Calculated properties

- AgHf4C2S4 (space group P2/m): DFT-r2SCAN ρ_calc 8.39 g/cm3, energy of cohesion 6.34 eV atom⁻¹, total DOS at the Fermi energy 0.153 per eV per atom
- Gd16Si7O36(AsO4) (space group P1): DFT-r2SCAN (remark: the magnetic order is undecided) largest atomic magnetic moment 6.89 μ_B, magnetic polarization J 0.21 T, min(E_non-FM) − E_FM -2 meV per magnetic atom
- Ni4Si7P (space group P-43m): DFT-r2SCAN volume per atom 13 Å3/atom
- (10-1)-oriented BaIr2P2 surface (space group C2/c): DFT-r2SCAN work function φ 2.6 eV
- CoTe3 (space group P21/c): DFT-r2SCAN largest atomic magnetic moment 0.73 μ_B, magnetic polarization J 0.05 T, magnitude of the spin polarization at the Fermi level 36 %, min(E_non-FM) − E_FM 8 meV per magnetic atom
- CuAlP4 (space group P21/c): DFT-r2SCAN formation energy from the elements -0.3 eV atom⁻¹
- ordered Cd0.5Zn0.5SnO3 (space group Ibca): DFT-r2SCAN formation energy from the elements -1.6 eV atom⁻¹
- CaY7Si8Te24 (space group R3): r2SCAN+rVV10 net magnetic moment μ 0.0 μ_B/atom
- WFe2Be (space group Fm-3m): DFT-r2SCAN ρ_calc 10.79 g/cm3, E_hull (compound itself excluded from the hull) 225 meV/atom, energy of cohesion 5.17 eV atom⁻¹, total DOS at the Fermi energy 0.34 per eV per atom
- CaFeTi(PO4)3 (space group R3c): DFT-HSE06 calculated E_g 4.1 eV
- ordered In0.5Al0.5N (space group Cm): r2SCAN+rVV10 G-modulus 88 GPa, Young's modulus 226 GPa
- Ba3Sr2Sc4NbO13 (space group P4/mmm): DFT-r2SCAN ρ_calc 5.29 g/cm3, E_hull (compound itself excluded from the hull) 52 meV/atom, energy of cohesion 6.37 eV atom⁻¹, total DOS at the Fermi energy 0.06 per eV per atom
- NaHf2Be3 (space group R-3m): DFT-r2SCAN net magnetic moment μ 0.0 μ_B/atom
- InSn2Bi (space group Pmmn): DFT-HSE06 calculated E_g 0.0 eV
- Ba2SnB6O6S6 (space group R-3): DFT-r2SCAN G-modulus 5 GPa, Young's modulus 14 GPa
- Ti4N5 (space group C2/m): DFT-r2SCAN net magnetic moment μ 0.0 μ_B/atom
- LaBiAl2O6 (space group Pmc21): DFT-HSE06 volume per atom 11 Å3/atom
- Tl2ScSbSe4 (space group R-3m): r2SCAN+rVV10 volume per atom 27 Å3/atom
- Li3Ti3Ta5Ir8Si8 (space group R3m): DFT-r2SCAN net magnetic moment μ 0.0 μ_B/atom
- (110)-oriented Ca2Cu2Si surface (space group I4/mmm): DFT-r2SCAN (remark: perhaps lowered by a distortion) E_surf 0.5 J m-2
- ZnAlSbTe (space group Pmn21): DD-r2SCANH with spin-orbit coupling smallest vertical gap relative to the band gap E_g, both from DD-r2SCANH 0.04 eV
- Cs2NaAs (space group Cmcm): r2SCAN+rVV10 ρ_calc 3.69 g/cm3, E_hull (compound itself excluded from the hull) 8 meV/atom, energy of cohesion 1.92 eV atom⁻¹
- NiCu2Be3 (space group P-3m1): DFT-r2SCAN net magnetic moment μ 0.0 μ_B/atom
- sodium metaaluminate (NaAlO2) (space group Pnma), (001)-oriented surface: r2SCAN+rVV10 E_vac − E_VBM 4.5 eV